hybrid DFT (HSE06) gives tetragonal MgCdGe₂As₄ in I4̄ (+2% [100] uniaxial strain) a lowest zone-center optical phonon frequency (negative if imaginary) of 60.26 1/cm.

DFT-PBEsol predicts that tetragonal TiMo₂N in P4/nmm has a lowest zone-center optical phonon frequency (negative if imaginary) of 102.0 1/cm, an ab-plane electron-phonon resistivity at 300 K of 22.12 micro-ohm cm, a phonon contribution to the c-axis resistivity at 300 K of 50.79 micro-ohm cm, an electron-phonon interaction constant lambda of 0.659 and an electronic mean free path ℓ at 300 K of 5.717 nm.

DFT-PBEsol gives tetragonal ZrTiCu in P4/mmm a lowest zone-center optical phonon frequency (negative if imaginary) of 94.59 1/cm.

MACE-MPA-0 (machine-learned potential) gives Nb3Mo3PtAl in R3 a lowest zone-center optical phonon frequency (negative if imaginary) of 76.15 1/cm.

DFT (r2SCAN) predicts that rhombohedral Cd₃Zn₂Se₂Te₃ in R3m ((0001) in-plane biaxial strain of +1.5%) has a lowest zone-center optical phonon frequency (negative if imaginary) of 24.27 1/cm.

PET-MAD-S 1.6 (machine-learned potential) predicts that monoclinic Pb₂Sn₂SeSTe₂ in Pm has a lowest zone-center optical phonon frequency (negative if imaginary) of 34.51 1/cm.

MACE-MPA-0 (machine-learned potential) predicts that tetragonal LiAgSO₄ in I4̄ has a lowest zone-center optical phonon frequency (negative if imaginary) of 68.69 1/cm.

vdW-DF3-opt1 predicts that tetragonal InBi in P4/nmm has a lowest zone-center optical phonon frequency (negative if imaginary) of 39.39 1/cm.

EAM (force field) predicts that orthorhombic Ti₂AgAl₃ in Cmmm (remark: doubtful: it relaxed to a cell whose proportions differ from the given one's by over 8%) has a lowest zone-center optical phonon frequency (negative if imaginary) of 104.9 1/cm.

hybrid DFT (HSE06) predicts that tetragonal Co₂HfSi₂ in I4/mmm ((100) in-plane biaxial strain of +1.5%) has a lowest zone-center optical phonon frequency (negative if imaginary) of 135.1 1/cm.

DFT-PBEsol predicts that tetragonal BeAgAuGeS₄ in I4̄ has a lowest zone-center optical phonon frequency (negative if imaginary) of -32.34 1/cm.

GAM predicts that cubic NiCuGaAl in F4̄3m has a lowest zone-center optical phonon frequency (negative if imaginary) of 164.6 1/cm.

BEEF-vdW predicts that WC-type ZrSe in P-6m2 has a lowest zone-center optical phonon frequency (negative if imaginary) of 222.4 1/cm.

DFT-PBEsol predicts that rhombohedral Rb₃YCl₆ in R3̄ has a lowest zone-center optical phonon frequency (negative if imaginary) of 51.23 1/cm, a direction-averaged optical dielectric constant of 2.500, an isotropically averaged refractive index n(λ → ∞) of 1.581 and a Δn (n_e − n_o) of 0.011.

SevenNet-l3i5 (machine-learned potential) predicts that rhombohedral ordered Ge₀.₁Sn₀.₉ in R3m ((0001) in-plane biaxial strain of +3%) has a lowest zone-center optical phonon frequency (negative if imaginary) of 18.37 1/cm.

PET-OMat-S (machine-learned potential) gives B2 CoAl in Pm-3m (+3% shear strain between [001] and [110]) a lowest zone-center optical phonon frequency (negative if imaginary) of 304.9 1/cm.

DFT (r2SCAN) predicts that Nb2Pd in P4/nmm has a lowest zone-center optical phonon frequency (negative if imaginary) of 69.57 1/cm.

DFT-PBEsol predicts that cubic Ba₄Zr₃PbO₁₂ in Im3̄m (remark: doubtful: two programs disagree under PBEsol) has a lowest zone-center optical phonon frequency (negative if imaginary) of -43.38 1/cm.

hybrid DFT (HSE06) predicts that tetragonal SrPtAl₃ in I4mm has a lowest zone-center optical phonon frequency (negative if imaginary) of 95.47 1/cm.

DFT-PBEsol gives trigonal Li₂SrS₂ in P3̄m1 a lowest zone-center optical phonon frequency (negative if imaginary) of 157.4 1/cm, an average lattice thermal conductivity at 300 K of 6.705 W m-1 K-1, a lattice contribution to the thermal conductivity normal to the c axis at 300 K of 6.806 W m-1 K-1, a c-axis κ_lat at 300 K of 6.502 W m-1 K-1, a Tr(κ_L)/3 at 300 K with zero isotopic mass variance of 6.776 W m-1 K-1 and a direction-averaged optical dielectric constant of 4.444.

rVV10 predicts that monoclinic YLu₂F₃Br₆ in C2/m (+0.5% [001] uniaxial strain) has a lowest zone-center optical phonon frequency (negative if imaginary) of 39.91 1/cm.

DFT (r2SCAN) predicts that Ba3As2P4N8O6 in P-1 (-1.2% uniaxial strain along [001]) has a lowest zone-center optical phonon frequency (negative if imaginary) of 59.34 1/cm, a direction-averaged optical dielectric constant of 3.708 and an isotropically averaged refractive index n(λ → ∞) of 1.926.

r2SCAN+D3(BJ) predicts that AsTe2 in C2/m (on the lattice of SbTe2) has a lowest zone-center optical phonon frequency (negative if imaginary) of -99.18 1/cm.

rVV10 predicts that rhombohedral PbS₂ in R3̄m (lattice fixed to that of SnS₂) has a lowest zone-center optical phonon frequency (negative if imaginary) of 18.20 1/cm.